DFT results

compound	case	method	remark	result
aluminum replacing Hf at the (110) twin boundary in monoclinic HfO2	substitutional on Hf, 1.8 Å off the boundary plane, supercell charge -1, area per solute 1.15 nm²	DFT (r2SCAN)	not checked against measurements; no finite-size charge correction	segregation energy relative to a substitutional site in bulk HfO2 (negative = favorable segregation) 0.17 eV
an O vacancy near the interface of orthorhombic HfO2(100) on amorphous SiO2	5.0 Å into the amorphous SiO2 from interface 1, total charge +1, reaction: Si-H-Si → Si-Si + H on a nearby anion	HSE06 + transition-state theory with a kT/h prefactor	one path at one site in one model; not checked against measurements	log10 of the ZPE-corrected forward rate constant in s⁻¹ at 125 °C -4.8; log10 of the ZPE-corrected forward rate constant in s⁻¹ at 400 °C 2.7
H3O⁺-assisted cleavage of the Si–O bond by H3PO4 in water for the Si(OH)2F-OSiH3 cluster model of SiO2	3 extra explicit H2O, [preassociated etchant] = 1 M, associative mechanism	LC-ωPBE-D3(BJ)/SMD//B3LYP-D4	this method missed its lab check	ΔG_TS1 relative to the sum of the isolated reactants (Si–O bond making, T = 25 °C) 49.4 kJ/mol; relative free energy ΔG of the adduct IM1 at 25 °C (separated reactants taken as zero) 29.3 kJ/mol; relative Gibbs energy of the adduct INT2 (25 °C, separated reactants as zero) 68.8 kJ/mol; G_rel of the product complex (25 °C, reference: infinitely separated reactants) 37.2 kJ/mol
clean (111) surface of copper	N atom (bonded to 2 H and C, and to Cu of the surface; one of 2 alike) of intact adsorbed ethylenediamine, adsorbed at an areal density of 1.14/nm²	r2SCAN ΔSCF on r2SCAN+rVV10 geometries	not checked against measurements	core-level N 1s binding-energy shift (relative to N bonded to 2 H and C in gaseous ethylenediamine, a mean over 2 such atoms, after adding the adsorbate-free surface's work function) 0.05 eV; initial-state part of the N 1s shift (relative to N bonded to 2 H and C in gaseous ethylenediamine, a mean over 2 such atoms, after adding the adsorbate-free surface's work function) 3.06 eV; final-state (screening) part of the N 1s shift (relative to N bonded to 2 H and C in gaseous ethylenediamine, a mean over 2 such atoms, after adding the adsorbate-free surface's work function) -3.01 eV